Simulation summary

compound; space group; functional; result
FeMoNbO6; #102; r²SCAN+U; "number of 3d electrons per iron atom in filled states 6.1; Fe 3d-band center vs. VBM (occupied states) -3.34 eV; number of 4d electrons per niobium atom in filled states 2.5; Nb 4d-band center vs. VBM (occupied states) -5.34 eV; number of 4d electrons per molybdenum atom in filled states 3.5; Mo 4d-band center vs. VBM (occupied states) -4.96 eV"
Fe3O10P2; #14; r²SCAN+U; "number of 3d electrons per iron atom in filled states 5.6; Fe 3d-band center vs. VBM (occupied states) -5.44 eV; number of 3p electrons per phosphorus atom in filled states 1.0; P 3p-band center vs. VBM (occupied states) -5.16 eV; number of 2p electrons per oxygen atom in filled states 5.1; O 2p-band center vs. VBM (occupied states) -2.82 eV"
LiO8RhS2; #12; r2SCAN; "number of 4d electrons per rhodium atom in filled states 7.3; Rh 4d-band center vs. VBM (occupied states) -2.06 eV; number of 3p electrons per sulfur atom in filled states 1.2; S 3p-band center vs. VBM (occupied states) -7.36 eV; number of 2p electrons per oxygen atom in filled states 4.9; O 2p-band center vs. VBM (occupied states) -4.21 eV"
S2V; #187; r²SCAN+rVV10; "number of 3d electrons per vanadium atom in filled states 3.8; V 3d-band center vs. VBM (occupied states) -2.55 eV; number of 3p electrons per sulfur atom in filled states 4.4; S 3p-band center vs. VBM (occupied states) -3.13 eV"
B2CPt2Th; #139; r2SCAN; "number of 2p electrons per boron atom in filled states 2.4; centroid of the occupied B 2p PDOS (E_F = 0) -5.57 eV; number of 2p electrons per carbon atom in filled states 3.3; centroid of the occupied C 2p PDOS (E_F = 0) -4.87 eV"
Fe4GaIr; #123; r2SCAN; "number of 4p electrons per gallium atom in filled states 2.7; centroid of the occupied Ga 4p PDOS (E_F = 0) -4.20 eV"
O2Pt; #166; r²SCAN+rVV10; "number of 5d electrons per platinum atom in filled states 7.6; Pt 5d-band center vs. VBM (occupied states) -3.77 eV; number of 2p electrons per oxygen atom in filled states 4.8; O 2p-band center vs. VBM (occupied states) -4.33 eV"
AlC2Ta2Ti; #194; r2SCAN; "number of 3d electrons per titanium atom in filled states 2.8; centroid of the occupied Ti 3d PDOS (E_F = 0) -3.56 eV; number of 5d electrons per tantalum atom in filled states 3.9; centroid of the occupied Ta 5d PDOS (E_F = 0) -3.42 eV; number of 3p electrons per aluminum atom in filled states 2.2; centroid of the occupied Al 3p PDOS (E_F = 0) -3.36 eV"
NaO6SbTe; #163; r2SCAN; "number of 5p electrons per tellurium atom in filled states 1.3; Te 5p-band center vs. VBM (occupied states) -4.77 eV; number of 2p electrons per oxygen atom in filled states 5.0; O 2p-band center vs. VBM (occupied states) -1.91 eV"
Nb4Fe4Si7; I4/mmm; r2SCAN; "number of 4d electrons per niobium atom in filled states 4.4; centroid of the occupied Nb 4d PDOS (E_F = 0) -2.76 eV; number of 3d electrons per iron atom in filled states 7.0; centroid of the occupied Fe 3d PDOS (E_F = 0) -2.53 eV; number of 3p electrons per silicon atom in filled states 2.8; centroid of the occupied Si 3p PDOS (E_F = 0) -4.34 eV"
Au5Pd6Zr; #65; r2SCAN; "number of 4d electrons per zirconium atom in filled states 2.7; centroid of the occupied Zr 4d PDOS (E_F = 0) -3.37 eV; number of 4d electrons per palladium atom in filled states 9.4; centroid of the occupied Pd 4d PDOS (E_F = 0) -2.59 eV; number of 5d electrons per gold atom in filled states 9.7; centroid of the occupied Au 5d PDOS (E_F = 0) -4.28 eV"
RhInSn; F-43m; r2SCAN; "number of 4d electrons per rhodium atom in filled states 8.5; centroid of the occupied Rh 4d PDOS (E_F = 0) -2.43 eV; number of 5s electrons per indium atom in filled states 1.1; centroid of the occupied In 5s PDOS (E_F = 0) -6.04 eV; number of 5p electrons per indium atom in filled states 1.9; centroid of the occupied In 5p PDOS (E_F = 0) -3.70 eV"